{"formula": "Li2 O3 Ti1", "sg": "Immm, No. 71", "case": "shear strain of +3.38% between the [001] and [100] directions", "xc": "rigid-ion Morse (force field)", "total energy per atom referenced to zero strain [meV/atom]": 1.243, "shear stress [GPa]": 1.313}